Simulation summary

A Ti-on-Si substitution neighboring a N interstitial defect in 4H-carborundum (4H polytype, charge 0, spin 1/2, on the quasi-cubic site of Si, about Cs symmetry, nucleus: Si with 4 C at 1.85 to 1.90 Å, 4.14 Å from the atom with the most spin, mean of 2 alike) was studied in r2SCAN on HSE06 geometries (remark: the isotropic part lacks core polarization), where its isotropic ²⁹Si hyperfine parameter A_iso equals -10.7 MHz and its anisotropic part b of the silicon-29 hyperfine interaction (where A∥ = a + 2b) equals -1.62 MHz.